Calculated properties

With r2SCAN meta-GGA, we obtain for Sn₃Se₂I₂ in No. 166 an average electron effective mass of 0.32 m0. With r²SCAN+D4, we obtain for PoS2 in P-3m1 an electron density-of-states effective mass of 0.25 m0, a minimum CB to CB+1 separation ΔE_min around the CBM of 1.07 eV, an effective electron mass m_n* in the direction of lowest mass of 0.14 m0, an electron effective mass in the heaviest direction of 0.97 m0, an energy of the next band above the CBM at the same k-point, relative to the CBM of 1.14 eV and a density of states effective mass of holes m_dh of 1.07 m0. Calculations on YRh₃H (yttrium rhodium hydride) in No. 221 with r2SCAN meta-GGA yield a room-temperature resistivity of 18.7 micro-ohm cm. Calculations on rock-salt LaP with r2SCAN meta-GGA yield an E_form of -1.82 eV/atom. Experiment gives it a formation enthalpy of -72.2 kcal/mol, or -1.57 eV/atom (NaCl type). Calculations on double perovskite Cs2NaScCl6 in Fm-3m with DD-r²SCANH with spin-orbit coupling yield a calculated bandgap energy of 7.49 eV. With r²SCAN, averaged at 300 K, we obtain for HgSi₂O₄ in No. 74 an average effective mass of holes of 1.77 m0. With r2SCAN meta-GGA, we obtain for AcScO₃ (actinium scandium oxide) in No. 167 (remark: without LO-TO splitting) a maximum zone-center phonon frequency (no LO-TO splitting) of 699 cm^-1. Calculations on ScSbO₃ in No. 62 with r2SCAN meta-GGA yield an electronic dielectric constant of 5.72, a min. optical phonon freq. (Γ point) of 87 cm^-1, a highest Γ-point phonon frequency including LO–TO splitting of 672 cm^-1 and a mean polar phonon frequency of 204 cm^-1.